{"formula": "an NbOI2-type monolayer of NbOCl2", "case": "at +4% strain along the halogen-bridged axis with the other axis held, uniform polarization reversal at fixed lattice", "xc": "r²SCAN+rVV10", "remark": "not checked against measurements", "polarization switching barrier [meV per 8-atom cell]": 17.26}